α-cristobalite SiO2(101) with 4.9 Si-CH3 per nm² and adsorbed SiH3(NiPr2), coverage 0.61 per nm², intact / r2SCAN+rVV10 / E_def,surf: 0.01 eV / energy cost of distorting the adsorbate from its free geometry to its adsorbed geometry: 0.01 eV / E_int between the deformed adsorbate and surface: -0.44 eV / non-local dispersion part of the adsorption energy: -0.33 eV
SiH4 adsorbed on bare Si(111), with adatoms and rest atoms (2×2), coverage 0.65 per nm², intact / r2SCAN+rVV10 / E_def,surf: 0.00 eV / energy cost of distorting the adsorbate from its free geometry to its adsorbed geometry: 0.00 eV / E_int between the deformed adsorbate and surface: -0.25 eV / non-local dispersion part of the adsorption energy: -0.15 eV / ΔZPE of adsorption: 0.02 eV / largest harmonic wavenumber of the adsorbed species: 2236 cm^-1
MoF6 on the fully Si–H terminated 4H-SiC(0001) surface, coverage 1.02 per nm², intact / r2SCAN+rVV10 (remark: the gap nearly closes, so it's sensitive to the cell and method) / E_def,surf: 0.00 eV / energy cost of distorting the adsorbate from its free geometry to its adsorbed geometry: 0.00 eV / E_int between the deformed adsorbate and surface: -0.24 eV / non-local dispersion part of the adsorption energy: -0.19 eV
CF2 adsorbed on Ge(100)-(2×1), with one OH and one H on each dimer, and every OH on the same side of the row, coverage 0.78 per nm², intact / r2SCAN+rVV10 (remark: at best metastable, as a reacted form is lower in r2SCAN+rVV10) / E_def,surf: 0.04 eV / energy cost of distorting the adsorbate from its free geometry to its adsorbed geometry: 0.00 eV / E_int between the deformed adsorbate and surface: -0.51 eV / non-local dispersion part of the adsorption energy: -0.13 eV / ΔZPE of adsorption: 0.04 eV / largest harmonic wavenumber of the adsorbed species: 1229 cm^-1
Cr(CO)6 adsorbed on hydroxylated monoclinic HfO2(-111) with 2.3 × 10¹⁴ terminal and 2.3 × 10¹⁴ bridging OH per cm², coverage 0.76 per nm², intact / r2SCAN+rVV10 (remark: a bond of the surface opens) / E_def,surf: 4.81 eV / energy cost of distorting the adsorbate from its free geometry to its adsorbed geometry: 2.97 eV / E_int between the deformed adsorbate and surface: -9.01 eV / non-local dispersion part of the adsorption energy: -0.68 eV
CHF3 on β-Si3N4(0001) (6.0 F/nm², 6.0 NH/nm²), coverage 0.67 per nm², intact / r2SCAN+rVV10 / E_def,surf: 0.01 eV / energy cost of distorting the adsorbate from its free geometry to its adsorbed geometry: 0.00 eV / E_int between the deformed adsorbate and surface: -0.36 eV / non-local dispersion part of the adsorption energy: -0.19 eV / ΔZPE of adsorption: 0.03 eV / largest harmonic wavenumber of the adsorbed species: 3143 cm^-1
MeSH adsorbed on TiN(111), with a full layer of NH in the places of the next N, coverage 1.08 per nm², intact / r2SCAN+rVV10 (remark: an idealized termination) / E_def,surf: 0.03 eV / energy cost of distorting the adsorbate from its free geometry to its adsorbed geometry: 0.00 eV / E_int between the deformed adsorbate and surface: -0.37 eV / non-local dispersion part of the adsorption energy: -0.21 eV / ΔZPE of adsorption: 0.03 eV / largest harmonic wavenumber of the adsorbed species: 3133 cm^-1